Simulation summary

Ca2Pd2Bi (Immm)
functional: r²SCAN
K0: 66 GPa